Simulation summary

Q: What does HSE06 give for Mn2O(PO4) in C2/c, monoclinic?
A: The formation energy from the elements is -2.18 eV/atom.

Q: What does HSE06 give for CsRbO in R3m, rhombohedral?
A: The net spin moment is 0.00 Bohr magnetons per atom.

Task: estimate the vdW-DF-cx result for ScRhO3 in R3c, rhombohedral.
Answer: net spin moment 0.00 Bohr magnetons per atom

Task: estimate the HSE06 result for NiSn(BO3)2 in R-3, rhombohedral.
Answer: computed direct gap E_g^dir 5.47 eV